Simulation summary

Crystal  System  Method  Remark  Result
gas-phase reaction cyclo[C(CHCH2)CHCHCHCHCH] → cyclo[C(CHCH)CHCHCHCHCH] + H  -  a collision-limit estimate on ωB97M-V//PBE0-D3(BJ) with Lindemann falloff  not checked against measurements  upper-limit log10 k (k in s⁻¹) at 300 °C with 100 Pa of N2 as bath gas -25.4
amorphous In-Zn-O with In:Zn = 1:3  O atom (of a hydroxyl; neighbours Zn at 1.98 Å (which has 4 O), Zn at 2.09 Å (4 O), Zn at 2.13 Å (5 O); H at 1.026 Å; 1.03 Å from the defect) at interstitial H (charge +1; as a hydroxyl; nearest metals Zn at 2.3 Å, Zn at 2.3 Å, Zn at 2.5 Å, Zn at 2.5 Å and In at 2.6 Å), spectral broadening 1 eV, measured ZnO peak used as the energy calibration standard  r²SCAN with half a core hole  not checked against measurements; a learned potential made the glass  O K-edge absorption cross section at the 1st of 2 peaks 1.49 Mb; σ_abs at O K-edge peak 2 of 2 0.39 Mb